Computed values

Compound	System	Theory	Remark	O 1s core-level shift (CLS) referenced to the ideal bulk crystal [eV]	Initial-state contribution to the O 1s core-level shift relative to the perfect crystal [eV]	Final-state contribution to the O 1s core-level shift relative to the perfect crystal [eV]
alpha-Al2O3	Hf-on-Al substitution neighboring a Ge-on-Al substitution, charge 0, atom: O with 2 Al at 1.78 to 1.79 Å and 1 Hf at 2.04 Å, 2.0 Å from the defect	r2SCAN ΔSCF	such values missed their lab check	-0.97	-0.61	-0.36